Simulation summary

1. amorphous In-Ga-Zn oxide (In:Ga:Zn = 2:1:1), O atom (bonded to 2 In, 1 Ga and 1 Zn; 3.42 Å from the defect) at an O vacancy (charge 0; the missing O was bonded to 2 In, 1 Ga and 1 Zn; nearest metals Zn at 1.4 Å, In at 2.3 Å, In at 2.4 Å, Ga at 2.4 Å and Zn at 3.5 Å): LAK on r²SCAN geometries (remark: such values missed their lab check; a learned potential made the glass; it may ionize in a larger cell) electric quadrupole coupling constant C_Q of the O-17 nucleus -2.33 MHz
2. amorphous Ga2O3, O atom (bonded to 3 Ga; 3.43 Å from the defect) at an O vacancy holding two H (charge +2; as one H on metal and a hydroxyl; the missing O was bonded to 3 Ga; nearest metals Ga at 1.8 Å, Ga at 1.9 Å, Ga at 2.2 Å, Ga at 2.8 Å and Ga at 2.9 Å): HSE06 on r²SCAN geometries (remark: such values missed their lab check; a learned potential made the glass) electric quadrupole coupling constant C_Q of the O-17 nucleus 5.23 MHz
3. amorphous In2O3, O atom (bonded to 3 In; 2.69 Å from the defect) at an O vacancy holding one H (charge +1; as H on metal; the missing O was bonded to 4 In; nearest metals In at 2.0 Å, In at 2.5 Å, In at 2.6 Å, In at 3.0 Å and In at 3.7 Å): HSE06 on r²SCAN geometries (remark: such values missed their lab check; a learned potential made the glass) electric quadrupole coupling constant C_Q of the O-17 nucleus 6.69 MHz
4. amorphous oxide with a metal composition of In:Ga:Zn = 1:1:2, O atom (bonded to 1 Ga and 2 Zn; 2.82 Å from the defect) at interstitial H (charge -1; as a hydroxyl; nearest metals Zn at 2.4 Å, Zn at 2.5 Å, In at 2.7 Å, Zn at 2.8 Å and Zn at 3.3 Å): r²SCAN (remark: such values missed their lab check; a learned potential made the glass; metals trap two of the electrons, and in HSE06 such forms are almost never as stable as charge +1; includes a lasting rearrangement of the glass) electric quadrupole coupling constant C_Q of the O-17 nucleus 3.95 MHz, EFG tensor asymmetry 0.36
5. amorphous oxide with a metal composition of In:Ga:Zn = 4:2:3, O atom (bonded to 2 In and 1 Ga; to 3 In and 1 Ga without the defect; 3.41 Å from the defect) at interstitial H (charge -1; as a hydroxyl; nearest metals Zn at 2.4 Å, In at 2.6 Å, In at 2.6 Å, In at 3.0 Å and In at 3.0 Å): r²SCAN (remark: such values missed their lab check; a learned potential made the glass; it may ionize in a larger cell; metals trap two of the electrons, and in HSE06 such forms are almost never as stable as charge +1; includes a lasting rearrangement of the glass) electric quadrupole coupling constant C_Q of the O-17 nucleus 2.69 MHz, EFG tensor asymmetry 0.74
6. amorphous oxide with a metal composition of In:Ga:Zn = 4:1:1, O atom (bonded to 3 In at 2.03 to 2.13 Å), pristine structure from quench run 3: LAK on r²SCAN geometries (remark: such values missed their lab check; a learned potential made the glass) electric quadrupole coupling constant C_Q of the O-17 nucleus 5.37 MHz
7. amorphous In-Ga-Zn oxide (In:Ga:Zn = 2:3:1), O atom (bonded to 2 In and 2 Ga at 2.00 to 2.24 Å), defect-free, quenched sample 2: LAK on r²SCAN geometries (remark: such values missed their lab check; a learned potential made the glass; the sign means little, as η is near 1) electric quadrupole coupling constant C_Q of the O-17 nucleus 1.96 MHz
8. low-density a-InGaZnO4 model with ρ = 4.75 g·cm⁻³, O atom (bonded to 1 In, 1 Ga and 1 Zn at 1.85 to 2.13 Å), pristine structure from quench run 6: LAK on r²SCAN geometries (remark: such values missed their lab check; a learned potential made the glass; the sign means little, as η is near 1) electric quadrupole coupling constant C_Q of the O-17 nucleus -4.85 MHz
9. a-GaZnO (Ga:Zn = 5:1), O atom (bonded to 2 Ga and 2 Zn at 1.86 to 2.14 Å), pristine structure from quench run 1: r²SCAN with semicore states (remark: such values missed their lab check; a learned potential made the glass) electric quadrupole coupling constant C_Q of the O-17 nucleus -2.11 MHz
10. amorphous oxide with a metal composition of In:Ga:Zn = 3:1:2, O atom (neighbours Zn at 1.97 Å (which has 4 O), Zn at 2.02 Å (4 O), In at 2.08 Å (5 O), Zn at 2.10 Å (5 O); 2.47 Å from the defect) at an O vacancy (charge +2; the missing O was bonded to 2 In and 2 Zn; nearest metals Zn at 2.1 Å, In at 2.4 Å, In at 2.5 Å, Zn at 2.5 Å and In at 3.2 Å): HSE06 on r²SCAN geometries (remark: such values missed their lab check; a learned potential made the glass; the sign means little, as η is near 1) electric quadrupole coupling constant C_Q of the O-17 nucleus -2.83 MHz, EFG tensor asymmetry 0.89
11. amorphous oxide with a metal composition of In:Ga:Zn = 5:1:3, O atom (bonded to 2 In and 2 Zn at 1.95 to 2.19 Å) (the lower in coupling of 2 such), pristine structure from quench run 2: LAK on r²SCAN geometries (remark: such values missed their lab check; a learned potential made the glass) electric quadrupole coupling constant C_Q of the O-17 nucleus -1.43 MHz
12. amorphous Ga-Zn oxide (Ga:Zn = 1:1), O atom (bonded to 3 Zn; 2.57 Å from the defect) at interstitial H (charge -1; as H on metal; nearest metals Zn at 1.7 Å, Zn at 1.9 Å, Zn at 2.3 Å, Zn at 2.8 Å and Zn at 3.0 Å): HSE06 on r²SCAN geometries (remark: such values missed their lab check; a learned potential made the glass; usually not the lowest form at this charge; includes a lasting rearrangement of the glass) electric quadrupole coupling constant C_Q of the O-17 nucleus 4.17 MHz